| compound | system | functional | remark | result |
|---|---|---|---|---|
| amorphous In-Ga-Zn oxide (In:Ga:Zn = 2:3:1) | Ga atom (bonded to 4 O at 1.77 to 1.86 Å), defect-free, quenched sample 2 | HSE06 on r2SCAN geometries | such values missed their lab check; a learned potential made the glass; the sign means little, as η is near 1 | quadrupole coupling C_Q of ⁷¹Ga 14.7 MHz |
| wurtzite GaN co-doped with Zn (12.5% of cation sites) and Si (12.5% of cation sites) | cell and ions relaxed to zero stress, single Ga36Zn6Si6N48 SQS cell | DFT-PBEsol | not checked against measurements | lattice constant a 3.160 Å; lattice constant c 5.154 Å |
| single Mg impurity in hydrogenated a-SiC with 42% H | net charge 0, mean of the cells | DFT-r2SCAN | the glass is a bond-switching model | net spin moment (at the transition state of migration) 0 μB; distance from Mg to its nearest atom (at the transition state of migration) 1.88 Å; strain energy of the glass (at the transition state of migration) 2.74 eV |
| isolated neutral Li–Se diatomic system | most stable electronic state found, E = 0 for the dissociated atoms | scalar-relativistic r2SCAN | not checked against measurements | interaction energy (0.1 Å apart) 7176.5 eV; interaction energy (0.125 Å apart) 4988.9 eV; interaction energy (0.15 Å apart) 3616.8 eV; interaction energy (0.2 Å apart) 2060.6 eV; interaction energy (0.25 Å apart) 1278.5 eV; interaction energy (0.3 Å apart) 853.0 eV |